Sc$_{2}$CHF (P3m1) by r²SCAN+D4 → modulus of rigidity (G) 85 GPa, elastic modulus 208 GPa
Ge (germanium) (Fm$\bar{3}$m) by DFT (r2SCAN) → density ρ 6.34 g/cm³, cohesive energy E$_{c}$ 3.30 eV atom⁻¹, density of states at the Fermi level 0.43 per eV per atom; vs observed: Ge (Fd-3m): cohesive energy = 3.88 eV per atom (sublimation energy); Ge (phase not stated): density = 5.33 g/cm³ (77 K)
Ag$_{2}$BiGeO$_{5}$ (P2$_{1}$/c) by r²SCAN+rVV10 → average volume per atom 14.4 Å³/atom
MnAl(AsO$_{4}$)$_{2}$ (P2$_{1}$2$_{1}$2) by hybrid DFT (HSE06) → magnetic moment 0.33 Bohr magnetons per atom
monoclinic Au2RuMoO6 (Pc, no. 7) by DFT (r2SCAN) → calculated lowest direct bandgap 0.34 eV
(10$\bar{1}$0) LiCuTe surface (P6$_{3}$mc), another termination by r²SCAN+rVV10 → surface energy 0.85 J/m^2
Ba$_{2}$GeO$_{3}$ (P2$_{1}$/c) by DFT (r2SCAN) → average volume per atom 19.9 Å³/atom
Ti$_{2}$GeO$_{5}$ (Imma) by r²SCAN+U → formation energy -2.80 eV atom⁻¹
Al$_{2}$TeO$_{6}$ (P$\bar{3}$1m) by hybrid DFT (HSE06) → formation energy -2.13 eV atom⁻¹
Na$_{4}$CdOF$_{4}$ (I4/mmm) by DFT (r2SCAN) → modulus of rigidity (G) 40 GPa, elastic modulus 100 GPa
Li$_{4}$SbN$_{3}$ (Ibca) by hybrid DFT (HSE06) → calculated lowest direct bandgap 2.93 eV
ordered Fe$_{3}$Ge$_{0.5}$Si$_{0.5}$ (P4/mmm) by DFT (r2SCAN) → magnetization μ_0M (r2SCAN) 1.79 T
(114) Nb$_{12}$MoSn$_{3}$ surface (Pmmm) by DFT (r2SCAN) → work function φ 3.95 eV
BiRuTaO7 (P21/c) by r²SCAN+rVV10 → formation energy -1.78 eV atom⁻¹
FeSi3O8 (P2) by r²SCAN+U → average volume per atom 15.5 Å³/atom
CuCrF$_{8}$ (I4/m) by r²SCAN+U+rVV10 → bulk modulus K 22 GPa
Fe$_{4}$Ge$_{3}$ (Cmcm) by DFT (r2SCAN) → formation energy 0.04 eV atom⁻¹
ZrNb2Fe4Ni (R3m), (10-11) surface by DFT (r2SCAN) → surface energy 2.46 J/m^2
La2CuNiO5 (C2/c), couplings: orders-hse06, transition: Néel, kelvin: 300 by UppASD on a fit to orders in HSE06 → maximum spin-wave frequency at 300 K 53.8 THz, linewidth of the highest spin-wave mode at T = 300 K 3.0 THz, Néel point adopted for the spin-dynamics calculation 729 K
(11$\bar{2}$0) La$_{5}$GdO$_{8}$ surface (P3m1) by DFT (r2SCAN) → surface energy 0.99 J/m^2
Nb$_{6}$Mn$_{6}$BeSi$_{3}$As$_{2}$ (P$\bar{6}$) by r²SCAN+DMFT at 600 K with a fixed double counting, paramagnetic → largest DMFT instantaneous on-site magnetic moment (z component) 2.21 μ_B
BeWN2 (P63mc) by DFT (r2SCAN) → magnetic moment 0.00 Bohr magnetons per atom
Li$_{2}$CuAs (F$\bar{4}$3m) by DFT (r2SCAN) → average volume per atom 13.1 Å³/atom
AuGeN (C2/m) by DFT (r2SCAN) → density ρ 10.35 g/cm³, energy above the lowest-energy combination of other phases 58 meV atom⁻¹, cohesive energy E$_{c}$ 4.07 eV atom⁻¹, density of states at the Fermi level 0.13 per eV per atom
Ti$_{13}$Ga$_{3}$B$_{20}$ (Pmmm) by DFT (r2SCAN) → magnetic moment 0.00 Bohr magnetons per atom
Li3GaBi2 (Ibam) by r²SCAN+rVV10 → formation energy -0.38 eV atom⁻¹
Fe2GeO5 (P-1) by hybrid DFT (HSE06) → calculated lowest direct bandgap 3.25 eV, density ρ 4.97 g/cm³, energy above the lowest-energy combination of other phases 25 meV atom⁻¹
Co5Rh4Be3 (P4/mmm), double counting: fixed, bands: r2scan, kelvin: 600 by r²SCAN+DMFT at 600 K with a fixed double counting → percentage of magnetic-ion-derived states at the poorer edge of the DMFT gap E$_{g}$, reported as 0 if E$_{g}$ is zero or set by a wide band 0.00 %
SeI$_{2}$O$_{6}$ (C2/c) by r²SCAN+rVV10 → density ρ 4.74 g/cm³, energy above the lowest-energy combination of other phases 73 meV atom⁻¹, cohesive energy E$_{c}$ 2.88 eV atom⁻¹
Be4As2Te (P42/nmc) by DFT (r2SCAN) → average volume per atom 17.0 Å³/atom
K$_{4}$Mg$_{2}$OsNbO$_{6}$F$_{6}$ (I4/mmm) by r²SCAN+rVV10 → modulus of rigidity (G) 79 GPa, elastic modulus 195 GPa
(041) NbV$_{2}$C surface (Cmcm) by DFT (r2SCAN) → work function φ 3.87 eV